Calculated properties

InP:Cd (F-43m, N_Cd = 6.1×10²⁰ cm⁻³, 3.12% of In sites), ordered neutral dopants, lattice constants fixed at pristine r2SCAN+rVV10 values | r²SCAN (remark: the same calculation in HSE06 missed its lab check) | relative change in the optical effective mass due to spin-orbit coupling for the undoped host at the same hole density in the rigid-band approximation 7 %
H-covered 2×2 InN(0001) with adsorbed N adatoms, reaction H* + H* → H2(g) (recombinative desorption) at an adatom and the nearest rest atom (N-H and In-H), cell cross-section 1.30 nm² parallel to the surface | transition-state theory on r²SCAN+rVV10 (remark: this method missed its lab check on barriers) | lg(k/s⁻¹) at 400 °C -6.5 | lg(k/s⁻¹) at 550 °C -2.8 | lg(k/s⁻¹) at 700 °C -0.3
glassy MgSiO3, one H2 molecule, guest in the most stable position of one cell, its centre 2.22 Å from the nearest atom of the empty glass, nearest guest–host pair H–Mg at 2.21 Å | r²SCAN+rVV10 (remark: not checked against measurements; a learned potential made the glass) | incorporation energy relative to the isolated gas species (negative if bound) -0.14 eV | E_sol(with ZPE) − E_sol(without ZPE) 0.13 eV
cubic titanium carbide (space group No. 225), slip by 1/2[1-10] on the (110) plane | PBEsol on r²SCAN geometries (remark: not checked against measurements) | unstable SFE with out-of-plane relaxation only 2627 mJ/m²
N at the hcp Ru Σ13 (31-40)[0001] symmetric tilt boundary, A = 0.83 nm² per solute | r²SCAN (remark: not checked against measurements; the host has moments that may be an artifact) | free-surface segregation energy from an interstitial site in bulk Ru (negative if bound), solute left where the cleavage finds it -2.53 eV
amorphous indium gallium zinc oxide with an atomic ratio of In:Ga:Zn = 1:4:1, Ga atom (with a share of the trapped electrons; neighbours O at 1.82, 1.88 and 1.91 Å; nearest metal Ga at 2.63 Å; 1.57 Å from the defect) at an O vacancy (charge 0; the missing O was bonded to 1 In and 2 Ga; nearest metals Ga at 1.6 Å, Ga at 1.7 Å, In at 2.0 Å, Ga at 3.0 Å and Ga at 3.3 Å) | LAK ΔSCF on r²SCAN geometries (remark: not checked against measurements; a learned potential made the glass) | Ga 2p binding energy relative to the average for gallium in the defect-free film -0.12 eV
the reaction HCl* → Cl* + H* on Al/Ni-terminated NiAl(110) precovered with 8.5 O per nm², 0.94 nm² cell | harmonic transition-state theory on optB88-vdW//rev-vdW-DF2 (remark: the same calculation in rev-vdW-DF2 missed its lab check on clean surfaces' barriers; the surface itself rearranges; the layer rearranges into a higher form than its reference, and a lower one may exist; the barrier may be too high, as the path starts above the reactants' lowest state) | lg(k_rev/s⁻¹) at 300 °C, site-normalised, unit coverages 3.5
a-InGaZnO4 at a low density of 5.24 g/cm³, Zn atom (with a share of the trapped electrons; neighbours O at 1.93 and 1.96 Å; nearest metal In at 2.60 Å; 1.67 Å from the defect) at an O vacancy (charge 0; the missing O was bonded to 1 In, 1 Ga and 1 Zn; nearest metals Zn at 1.7 Å, In at 1.7 Å, Ga at 2.8 Å, In at 3.1 Å and Ga at 3.3 Å) | r²SCAN (remark: a learned potential made the glass) | n_s(defect) − n_s(no defect) within the same atom's sphere 0.10